First-principles data

According to r2SCAN, Hf<sub>2</sub>SnGeO<sub>8</sub> (Cmm2) has a crystallographic density D<sub>x</sub> of 8.060 g/cm3, a mean nearest-neighbour (NN) spacing of 1.977 Å, a length of lattice vector a of 6.656 Å, a lattice parameter b of 6.665 Å, a lattice constant c of 6.283 Å and a mean Ge-site bond distance (CN = 6) of 1.920 Å.
According to r2SCAN, SrZrAu<sub>2</sub> (P4/mmm) has a crystallographic density D<sub>x</sub> of 10.11 g/cm3, a mean nearest-neighbour (NN) spacing of 3.027 Å, a length of lattice vector a of 3.550 Å, a lattice constant c of 7.465 Å and a mean Au-site bond distance (CN = 5) of 2.917 Å.